Calculated properties

| Compound | Space group | System | Theory | Result | lab value |
|---|---|---|---|---|---|
| K2SnO3 | Pnma, #62 | - | DFT-r2SCAN | E_f -1.83 eV per atom | - |
| SbPO4 | P21/m, #11 | two-dimensional (2D) nanosheet, N = 2 layers | HSE06@PBE | calculated VBM–CBM gap 5.48 eV | - |
| ZrNi4As2 | P42/mnm, #136 | (001) slab, 3.7 Å thick | DFT-PBEsol | mean density of states in a window of roughly ±0.2 eV centred on EF 0.997 states/eV per atom | - |
| GaP | R-3m, #166 | - | DFT (LDA) | a 3.798 Å; lattice parameter c 18.91 Å; mass density 4.247 g/cm3; average nearest-neighbor distance 2.273 Å; min. internuclear distance 2.197 Å | GaP (F-43m): density 4.13 g/cm³ (theoretical density) |